Q: What does HSE06 on r²SCAN geometries give for a Ga atom (bonded to 4 O; 3.49 Å from the defect) at interstitial H (charge -1; as H on metal; nearest metals In at 1.9 Å, In at 2.0 Å, Ga at 2.7 Å, Ga at 2.8 Å and Zn at 3.0 Å) in non-crystalline InGaZnO$_{4}$ formed by cooling at 3 kelvin per picosecond (remark: such values missed their lab check; a learned potential made the glass; usually not the lowest form at this charge; the sign means little, as η is near 1)?
A: The ⁷¹Ga NMR quadrupolar coupling parameter C_Q is -14.7 MHz.